formula & space group & case & method & remark & work function [eV] \\
\hline
PtNiCu$_{3}$ (110) & Imm2 & t$_{film}$ = 6.3 Å & HSE06 & - & 4.99 \\
Ta$_{2}$NbMo$_{3}$ (110) & P4/mmm & t$_{film}$ = 6.8 Å & r²SCAN & - & 4.67 \\
CrAs$_{2}$ (010) & Cmc2$_{1}$ & t$_{film}$ = 5.7 Å & PBEsol & doubtful & 4.86 \\
Hf2RuGe2 & P4/mbm & (100) surface, 9.6 Å film & MS-PBEl & - & 3.99 \\
Rh$_{2}$Cu$_{5}$ (001) & C2/c & t$_{film}$ = 10.0 Å & r²SCAN & - & 4.40 \\
La$_{4}$RuAu (110) & C2/c & t$_{film}$ = 13.9 Å & PBEsol & - & 2.88 \\
B2 ScAg (110) & Pm$\bar{3}$m & t$_{film}$ = 12.0 Å & LDA & - & 3.28 \\
Fe2Pd3Au & P4/mmm & (110) surface, 5.8 Å film & PBEsol & - & 4.97 \\